Computed values

Formula  Case  Method  Remark  log10(R_W(110)/R_SiOCH) for uptake at 150 °C  log10(R_W(110)/R_SiOCH) for uptake at 250 °C  log10(R_W(110)/R_SiOCH) for uptake at 350 °C
pristine W(110) against a methylated amorphous SiO2 model of SiOCH bearing 2.8 Si-CH3 and 1.4 OH groups per nm²  initial uptake of bis(ethylcyclopentadienyl)ruthenium after the inhibitor acetic acid (100 Pa; a full layer wherever it stays), p_precursor = 10 Pa  transition-state theory on rev-vdW-DF2//r2SCAN+rVV10 (no better than guessing on published processes)  this method missed its lab check on sticking probabilities; first steps on ideal surfaces, not a film's selectivity; one patch of a glass that a learned potential made; the slab may have a lower form; this approach missed its lab check on selectivity; uptake on W(110) is rough  -13.6  -12.2  -11.1